Calculated properties

[r²SCAN+U] HgNiPuO6 [C2/c]: volume = 13.8 Å³ per atom
[r2SCAN] LiNiUS3 [P21/m]: field gradient Vzz (Li) = -0.03 ×10²¹ V/m², field gradient Vzz (Ni) = 7.13 ×10²¹ V/m², field gradient's asymmetry (Ni) = 0.65, quadrupole coupling size (Ni) = 27.9 MHz, highest NQR line (Ni) = 14.9 MHz
[r²SCAN + spin-orbit coupling] Al2La6SiSe14 [P3]: valence split off energy = 0.43 eV, valence spin splitting = 0.00 meV, valence spin splitting coefficient α = 0.05 eV Å, conduction spin splitting = 2 meV
[r2SCAN] SnIn5SrBa4 [P-6m2]: plasma frequency = 1.94 eV, rms Fermi velocity = 4.15 ×10⁵ m/s, resistivity times mean free path = 57.3 ×10⁻¹⁶ Ω m², lowest plasma frequency = 1.60 eV, highest plasma frequency = 2.10 eV, resistivity times mean free path along best axis = 50.0 ×10⁻¹⁶ Ω m²
[r²SCAN+U] Co2Te3O10Se [Pnma]: sizes of spin moments (with spin-orbit coupling, Co) = 2.59 μB
[r2SCAN] Ga3ZnAg [Cmcm]: interband ε2 (0.5 eV) = 104, interband ε2 (0.75 eV) = 96, interband ε2 (1 eV) = 69, interband ε2 (1.25 eV) = 53, interband ε2 (1.5 eV) = 49, interband ε2 (2 eV) = 37
[r²SCAN+U shifted to the HSE06 gap] WZn2O4 [C2/c]: computed onset above band gap = 0.03 eV, onset of direct absorption at 10 per μm = 2.26 eV, direct absorption at 589 nm = 5.8 per μm, efficiency of an ideal solar cell 0.5 μm thick by direct absorption = 24.0 %
[r²SCAN+rVV10] CuK2Rb3As2 [R-3m]: electrons per atom (filled shells, As 4s) = 1.8, band centre from the valence band top (filled shells, As 4s) = -9.24 eV, electrons per atom (filled shells, As 4p) = 4.7, band centre from the valence band top (filled shells, As 4p) = -1.02 eV